We ran r2SCAN on Mg₂AuGe (P4/mmm, tetragonal) and found that its calculated band-gap energy is 0.00 eV. We ran HSE06 on Cs₃NaHg₂H₈ (P3̄m1, trigonal) and found that its calculated band-gap energy is 3.96 eV. We ran HSE06 on AgInHfS₃ (Cmcm, orthorhombic) and found that its calculated band-gap energy is 1.34 eV. We ran r2SCAN on Na₄Er₃BiS₈ (R3̄m, rhombohedral) (remark: 4f levels left out) and found that its calculated band-gap energy is 2.76 eV.